First-principles data

## InCrB2F8 in C2/m
r2SCAN+U results
electric field gradient (EFG) Vzz at indium nuclei: -19.7 ×10²¹ V/m²
In quadrupolar asymmetry parameter ηQ: 0.20
unsigned quadrupole coupling constant (QCC) of In: 367 MHz
highest pure quadrupole resonance frequency of indium: 61.0 MHz
electric field gradient (EFG) Vzz at chromium nuclei: 13.6 ×10²¹ V/m²
Cr quadrupolar asymmetry parameter ηQ: 0.07

## ScBiLaO2 in Cmcm
r²SCAN results
E_f: -2.82 eV/atom